Task: estimate the r2SCAN meta-GGA result for an O atom (neighbours Ga at 1.87 Å (which has 4 O), Ga at 1.91 Å (4 O), Ga at 2.01 Å (4 O); 2.73 Å from the defect) at an O vacancy with one H 2.6 Å away (charge 0; as H on metal; the missing O was bonded to 1 Ga and 3 Zn; the metals nearest to the vacant site are Ga at 2.0 Å, Zn at 2.3 Å, Zn at 2.6 Å, Zn at 2.8 Å and Zn at 3.3 Å) in amorphous InGaZnO4 of low density (5.53 g/cm³) (remark: a learned potential made the glass; the structure isn't a minimum in HSE06; it may ionize in a larger cell; this form is never the stable one in HSE06).
Answer: net s spin on the atom (in its PAW sphere) 0.009 electrons and net p spin on the atom (in its PAW sphere) 0.029 electrons